First-principles data

* tetragonal PdPtAuZn (space group P4/mmm), m/n superlattice, m = 1, n = 1: PET-MAD-S 1.6 (machine-learned potential) formation energy -0.35 eV/atom
* monoclinic AgCuAlGaSe2Te2 (space group P2), m/n superlattice, m = 2, n = 2: HSE06 formation energy -0.56 eV/atom